Simulation summary

Within HSE06 on r2SCAN geometries, P42/mnm SnO2 with [W_Sn] = 1.1×10²¹ cm⁻³ (4.17% of Sn sites) (periodic array of neutral dopants, at the undoped r2SCAN lattice, no spin-orbit coupling) (remark: not checked against measurements; dopant states pin the Fermi level, so the carrier count is an estimate) is found to have a mean energy of the lowest majority-spin W d level in the conduction band (above the valence band edge) of 3.94 eV, a bottom of the lowest majority-spin W d level in the conduction band (above the valence band edge) of 3.90 eV, a top of the lowest majority-spin W d level in the conduction band (above the valence band edge) of 3.95 eV, a filling fraction of the lowest majority-spin W d level resonant with the conduction band of 62 % and a share on W of the lowest majority-spin W d level in the conduction band of 68 %.